Computed values

crystal & space group & case & theory & volume [Å³/atom] \\
\hline
Ba2 F1 In1 O3 & P4/nmm, #129 & biaxially strained by +2% in the (001) plane & DFT (r2SCAN) & 18 \\
Cu1 O1 Se1 Y1 & P4/nmm, #129 & under 7.5 GPa pressure & r2SCAN+rVV10 & 15 \\
Ag1 Al1 Sc1 Zn1 & F$\bar{4}$3m, #216 & - & hybrid DFT (HSE06) & 17 \\
CaSiGeO5 & C2/c & - & DFT (r2SCAN) & 11 \\
Cd4 Ge1 S5 & I4/mmm, #139 & - & DFT (PBEsol) & 20 \\
SnCdSe2 & P-4m2 & - & rVV10+SOC & 34 \\
BeAlGaTe3Se & P1 & - & DFT (PBEsol) & 26 \\
Mn3ZnC & Pm-3m & -2.4% biaxial strain in the (110) plane & DFT (PBEsol) & 11 \\
P2Se3 & P-3m1 & - & rev-vdW-DF2 & 21 \\
Hf2 N1 & P$\bar{3}$m1, #164 & - & hybrid DFT (HSE06) & 16 \\
Cs2SrMgBi2 & P-4m2 & - & PBEsol+D3 & 42 \\
Cs1 Lu1 Se2 & P6$_{3}$/mmc, #194 & - & DFT (PBEsol) & 30 \\